rev-vdW-DF2 run on PbSr4Se5 (I4/m), using the Sr4PbS5 cell parameters finished: theoretical E_gap = 2.08 eV
r2SCAN-L run on Zn5CdO6 (Pmm2) finished: theoretical E_gap = 0.52 eV
HSEsol run on ZnMg3O4 (C2/m), at p = 3 GPa finished: theoretical E_gap = 5.18 eV
DD-RSH-CAM+SOC run on BaAlGaO4 (P1) finished: theoretical E_gap = 7.60 eV